[HSE06] a Si vacancy near the interface of Al2O3 on Si(001), 4.6 Å into the Si from interface 2, the lower (001) face of Si against Al2O3, at a site bonded to 4 Si, Fermi level at the VBM of Si, against Si (remark: one site in one model; not checked against measurements): formation energy of the defect with charge q = +2 = 3.98 eV, formation energy of the defect with charge q = +1 = 3.69 eV, formation energy of the defect with charge q = 0 = 3.68 eV
[transition-state theory with Eckart tunneling on r2SCAN-D4//ωB97X-D3(BJ)] homogeneous gas-phase reaction of the Hf(N(CH₃)₂)4 precursor with Si₂H₆ (silylated product Hf(N(CH₃)₂)3(SiH₃), byproduct SiH₃N(CH₃)₂) (remark: not checked against measurements): decadic logarithm of the reaction rate constant in cm³ per molecule per second at 100 °C in the high-pressure limit = -24.6, decadic logarithm of the reaction rate constant in cm³ per molecule per second at 200 °C in the high-pressure limit = -22.8, decadic logarithm of the reaction rate constant in cm³ per molecule per second at 300 °C in the high-pressure limit = -21.6, decadic logarithm of the reaction rate constant in cm³ per molecule per second at 400 °C in the high-pressure limit = -20.8
[ωB97M-V//r2SCAN+rVV10] pyridine adsorbed on α-cristobalite SiO2(101) with 4.9 Cl per nm², molecular adsorption, coverage 0.61 nm⁻² (remark: not checked against measurements): E_ads (negative for stable adsorption) = -0.45 eV
[HSE06] missing O atom near the interface of SiO₂ on a relaxed Si₀.₂₅Ge₀.₇₅(001) substrate, 4.0 Å from interface 1 in a-SiO₂, coordinated by 2 Si (remark: one site in one model; one charge is only metastable; not converged with the cell's size; this method missed its lab check; includes rebonding): mass-weighted distortion ΔQ (+2/0) = 14.7 amu^½ Å
[ωB97M-V/SMD//B3LYP-D4] aqueous cleavage of the Si-O bond of Si(OH)3-OB(OH)3⁻ (a cluster model of borosilicate glass) by HO2⁻ (keeping its O-O bond), 1 M etchant, 3 more waters treated explicitly, associative channel, distinct from the lowest-lying path found (remark: this method missed its lab check; continuum solvation is poor at so high a charge): ΔG‡ at 25 °C (maximum rise in G from the reactants or any prior minimum) = 65.1 kJ mol⁻¹
[HSE06 ΔSCF on r2SCAN+rVV10 geometries] hydroxylated MgO(111) surface with 13.1 bridging OH groups per nm², W atom (in F5W; bonded to 5 F, and to O of the surface) of reacted WF6 (split into F5OW (with O from the slab, with no bond to the surface) and F (on Mg)), coverage 1.09 × 10¹⁴ cm⁻² (remark: not checked against measurements; other products may be lower; less sure, as electrons probably drifted into a level that the hole pulls down; less sure for a transition metal in a compound): W 4f7/2 BE shift from W with 6 bonded F neighbors in WF₆ vapor = -6.19 eV
[r2SCAN+rVV10] Be-substituted rocksalt CaO (2 Be_Ca per 16-f.u. cell), one quasirandom arrangement, vanishing stress tensor, sp. gr. P1̄ (remark: not checked against measurements): mean distance between beryllium and its coordinating neighbours = 1.603 angstrom, shortest Be–X bond (X = any bonded atom) = 1.581 angstrom, ECN of Be = 3, greatest distance of any Be atom from its ideal site = 1.12 angstrom, mean distance between calcium and its coordinating neighbours = 2.368 angstrom, shortest Ca–X bond (X = any bonded atom) = 2.218 angstrom
[LAK on r2SCAN geometries] amorphous In-Ga oxide (In:Ga = 1:2), O atom (bonded to 1 In and 2 Ga; 3.98 Å from the defect) at interstitial H (charge -1; as a hydroxyl; nearest metals Ga at 2.4 Å, In at 2.6 Å, Ga at 2.7 Å, Ga at 2.8 Å and Ga at 3.1 Å) (remark: such values missed their lab check; a learned potential made the glass; metals trap two of the electrons, and in HSE06 such forms are almost never as stable as charge +1; includes a lasting rearrangement of the glass): ¹⁷O quadrupole coupling C_Q (eQV_zz/h) = 4.40 MHz